First-principles data

DFT (PBE) gives the delafossite LaCuO2(11-20) surface (9.6 Å slab) a conduction band minimum below the vacuum level of 1.5 eV.
DFT (r2SCAN) gives neutral S on the Te site (site 1 of 3) in a sheet of BiSb3S3Te3 (20-atom simulation cell) (remark: doubtful) a conduction band minimum below the vacuum level of 4.9 eV.